Formula  Functional  Remark  Reaction threshold energy from thermochemistry at 0 K [eV]
gas-phase dissociative electron attachment e⁻ + SiMe3I → SiMe2I + CH3⁻  CCSD(T)//ωB97X-D3(BJ)  not checked against measurements  3.82
the gas-phase dissociative ionization e⁻ + GaCl(NH3) → GaCl + NH3⁺ + 2 e⁻  CCSD(T)//ωB97X-D3(BJ)  not checked against measurements  10.50
gas-phase dissociative ionization e⁻ + SiF3(OtBu) → SiF2(OtBu) + F⁺ + 2 e⁻  PBE0-D3(BJ)//ωB97X-D3(BJ)  not checked against measurements  24.20
the gas-phase dissociative ionization e⁻ + SiFBr2I → SiFBrI + Br⁺ + 2 e⁻  ωB97M-V//ωB97X-D3(BJ)  not checked against measurements  15.56
dissociative electron attachment to gas-phase FeCl2(CO)4 yielding Cl⁻ and FeCl(CO)4  PBE0-D3(BJ)//ωB97X-D3(BJ)  not checked against measurements  -1.12
gas-phase dissociative electron attachment e⁻ + Al(SiMe3)Cl → Al(SiMe3)⁻ + Cl  r2SCAN-D4//ωB97X-D3(BJ)  not checked against measurements  3.56
gas-phase ion-pair formation e⁻ + SiMe2(SMe) → SiMe(SMe)⁺ + CH3⁻ + e⁻  CCSD(T)//ωB97X-D3(BJ)  not checked against measurements  10.07
gas-phase dissociative ionization e⁻ + TeEt2 → TeEt + C2H5⁺ + 2 e⁻  CCSD(T)//ωB97X-D3(BJ)  not checked against measurements  10.24